Simulation summary

NiPtP [P2$_{1}$/m]
functional: r²SCAN
unscreened Drude plasma energy: 5.15 eV
lowest principal unscreened plasma frequency: 4.37 eV
lowest plasmon energy ħω_pl: 21.37 eV
localized surface plasmon resonance quality factor −ε$_{1}$/ε$_{2}$ at 633 nm: 0.19
solar energy absorption of an opaque layer: 40 %
daylight transmission at 10 nm thickness: 31 %

La$_{3}$PtGa$_{10}$ [Pmmm]
functional: r²SCAN
unscreened Drude plasma energy: 3.18 eV
lowest principal unscreened plasma frequency: 1.98 eV
lowest plasmon energy ħω_pl: 13.64 eV
solar energy absorption of an opaque layer: 44 %
daylight transmission at 10 nm thickness: 21 %
hyperbolic bandwidth: 0.00 eV

NbPdAu [Pnma]
functional: r²SCAN
unscreened Drude plasma energy: 4.95 eV
lowest principal unscreened plasma frequency: 3.23 eV
lowest plasmon energy ħω_pl: 11.68 eV
localized surface plasmon resonance quality factor −ε$_{1}$/ε$_{2}$ at 633 nm: 0.14
solar energy absorption of an opaque layer: 41 %
daylight transmission at 10 nm thickness: 23 %

La$_{3}$Pt$_{7}$Au$_{2}$ [R$\bar{3}$m]
functional: r²SCAN
unscreened Drude plasma energy: 2.76 eV
lowest principal unscreened plasma frequency: 2.58 eV
localized surface plasmon resonance quality factor −ε$_{1}$/ε$_{2}$ at 633 nm: 0.04
solar energy absorption of an opaque layer: 41 %
daylight transmission at 10 nm thickness: 22 %
hyperbolic bandwidth: 0.00 eV

Zr$_{3}$CSe$_{3}$ [P2$_{1}$/m]
functional: r²SCAN
unscreened Drude plasma energy: 2.17 eV
lowest principal unscreened plasma frequency: 0.61 eV
lowest plasmon energy ħω_pl: 19.42 eV
solar energy absorption of an opaque layer: 58 %
daylight transmission at 10 nm thickness: 44 %
hyperbolic bandwidth: 0.67 eV

HgH [Fddd]
functional: r2SCAN+rVV10
unscreened Drude plasma energy: 1.51 eV
lowest principal unscreened plasma frequency: 0.03 eV
lowest plasmon energy ħω_pl: 5.97 eV
interband transition threshold: 0.90 eV
solar energy absorption of an opaque layer: 57 %
daylight transmission at 10 nm thickness: 27 %

La$_{4}$NS$_{3}$ [I4/mmm]
functional: r²SCAN
unscreened Drude plasma energy: 4.82 eV
lowest principal unscreened plasma frequency: 4.34 eV
lowest plasmon energy ħω_pl: 2.00 eV
energy width of the transparent range above the plasmon: 0.01 eV
localized surface plasmon resonance quality factor −ε$_{1}$/ε$_{2}$ at 633 nm: 0.35
solar energy absorption of an opaque layer: 45 %